First-principles data

A Br atom occupying a S lattice site in Ga4TeSSe2 (#156) (1 out of 4) was studied in revPBE+D3 (remark: doubtful: the moment doesn't fit the electron count, so bands are partly filled on this k-mesh), where its net spin moment of the cell equals 0.554 μB and its largest spin moment on one atom equals 0.089 μB.